Computed values

SCAN run on GeSi4 [R-3m, rhombohedral], gallium substitutional on silicon (site 1 of 4), 4.17% Ga substitution finished: computed largest gap near E_F = 0.576 eV, computed HOMO-LUMO gap = 0.000 eV [experimental value: Si0.8Ge0.2 (alloy, amorphous): optical gap = 1.62 eV (film, hydrogenated (a-Si1-xGex:H), glow discharge)]
HSEsol run on WS2 (tungsten sulfide), neutral sulfur on the tungsten site in a sheet, supercell of 36 atoms (remark: doubtful) finished: computed largest gap near E_F = 0.871 eV
LDA run on MgCdGa4O8 (magnesium cadmium gallium oxide) [F-43m, cubic], neutral cadmium on the gallium site, supercell of 28 atoms finished: computed largest gap near E_F = 1.767 eV, computed HOMO-LUMO gap = 0.000 eV
HSE06@PBE run on zinc-blende ZnS finished: computed largest gap near E_F = 3.322 eV, computed HOMO-LUMO gap = 3.322 eV [experimental value: band gap = 3.6 eV (sphalerite)]
PBEsol run on HfSn3S8 [R-3m], Bi substituting for S (next to 3 Sn), 1 in 32 finished: computed largest gap near E_F = 0.305 eV, computed HOMO-LUMO gap = 0.000 eV
PBE+D3(BJ) run on HfZrS4 (hafnium zirconium sulfide) [P-3m1, trigonal], arsenic substitutional on sulfur (next to 3 Hf), +1.5% biaxial strain in the (0001) plane, 1/16 doping finished: computed largest gap near E_F = 0.240 eV, computed HOMO-LUMO gap = 0.000 eV
PBE run on Cs6OCl4 [R-3c, rhombohedral] finished: computed largest gap near E_F = 2.270 eV, computed HOMO-LUMO gap = 2.270 eV
PBE0 run on Zn2GaAl3O8 [P1], neutral Zn vacancy (site 1 of 2), 28-atom cell finished: computed largest gap near E_F = 2.876 eV, computed HOMO-LUMO gap = 1.324 eV, net spin magnetization integrated over the cell = 2 μB, highest spin magnetic moment among all atomic sites = 0.545 μB